{"formula": "the reaction Al(CH3)3* → Al(CH3)2* + CH3* on Al-terminated θ-CuAl2(001) precovered with 2.2 dmap per nm²", "case": "1.83 nm² cell, dmap: 1-dimethylamino-2-propoxide", "xc": "optB88-vdW//rev-vdW-DF2", "remark": "the same calculation in rev-vdW-DF2 missed its lab check on clean surfaces' barriers; the surface itself rearranges; the layer rearranges into a higher form than its reference, and a lower one may exist; getting through the layer probably has a higher barrier", "E_a,rev (from separately adsorbed products) [eV]": 0.87}